Within DFT-PBEsol, the (001) surface of tetragonal BaFe2As2 (I4/mmm) is found to have a surface energy of 0.74 J/m².

Within DFT (r2SCAN), a BaSO4(211) slab (P-43m) (remark: perhaps lowered by a distortion) is found to have a surface energy of 0.44 J/m².

Within r²SCAN+rVV10, a Ca3LaSb3(11-23) slab (R3c) is found to have a surface energy of 0.88 J/m².

Within r²SCAN+rVV10, a BaCdInBi2(10-14) slab (R-3m) is found to have a surface energy of 0.46 J/m².

Within DFT (r2SCAN), a Mn6IrAl(001) slab (Amm2) is found to have a surface energy of 1.69 J/m².

Within DFT (r2SCAN), a Ti4As3(211) slab (I-43d) is found to have a surface energy of 1.45 J/m².

Within r²SCAN+rVV10, an In10SnS14(001) slab (Pm) (remark: may be polar) is found to have a surface energy of 0.49 J/m².

Within DFT (r2SCAN), the (20-23) surface of Zr3O (P6222) is found to have a surface energy of 1.89 J/m².